Simulation summary

Crystal  Case  Functional  Remark  Result
In_W substitutional defect in amorphous W₃₉Si₂₃N₃₈  site average  RPBE on r2SCAN geometries  not checked against measurements; a learned potential made the glass; some hops differ from the host atom's; sites were chosen for an easy hop of the host's atom  energy gained on bringing a W vacancy from far away to a neighbouring site 0.76 eV
Bi_W substitutional defect in amorphous W₆₄B₂₀N₁₆  site average  r²SCAN  not checked against measurements; a learned potential made the glass; only 1 site gave a value; sites were chosen for an easy hop of the host's atom  energy gained on bringing a W vacancy from far away to a neighbouring site 1.44 eV
K_W substitutional defect in amorphous WSi₂  site average  PBEsol on r2SCAN geometries  not checked against measurements; a learned potential made the glass; some hops differ from the host atom's; only 2 sites gave a value; sites were chosen for an easy hop of the host's atom  energy gained on bringing a W vacancy from far away to a neighbouring site 2.23 eV
B_W substitutional defect in amorphous W₂C  site average  r²SCAN  not checked against measurements; a learned potential made the glass; some hops differ from the host atom's; only 1 site gave a value; sites were chosen for an easy hop of the host's atom  energy gained on bringing a W vacancy from far away to a neighbouring site -1.29 eV; vacancy-mechanism activation energy referenced to W self-diffusion, ΔE_m − E_b with E_b positive for attraction 1.72 eV
Mg_W substitutional defect in amorphous W₃₉Si₂₃N₃₈  site average  RPBE on r2SCAN geometries  not checked against measurements; a learned potential made the glass; sites were chosen for an easy hop of the host's atom  energy gained on bringing a W vacancy from far away to a neighbouring site 0.18 eV
Ga_W substitutional defect in amorphous Ni₅₅W₄₅  site average  RPBE on r2SCAN geometries  not checked against measurements; a learned potential made the glass; only 1 site gave a value; sites were chosen for an easy hop of the host's atom  energy gained on bringing a W vacancy from far away to a neighbouring site 0.03 eV
Hf_W substitutional defect in amorphous W₃₆Si₁₄N₅₀  site average  PBEsol on r2SCAN geometries  not checked against measurements; a learned potential made the glass; only 2 sites gave a value; sites were chosen for an easy hop of the host's atom  energy gained on bringing a W vacancy from far away to a neighbouring site 0.40 eV; vacancy-mechanism activation energy referenced to W self-diffusion, ΔE_m − E_b with E_b positive for attraction -0.85 eV
La_W substitutional defect in amorphous W₂C  site average  RPBE on r2SCAN geometries  not checked against measurements; a learned potential made the glass; some hops differ from the host atom's; only 2 sites gave a value; sites were chosen for an easy hop of the host's atom  energy gained on bringing a W vacancy from far away to a neighbouring site 1.52 eV